{"compound": "BiLi2NbO6", "space_group": "#146", "system": "-0.5% biaxial strain in the (0001) plane", "method": "PBE", "electron effective mass [m_e]": 0.66}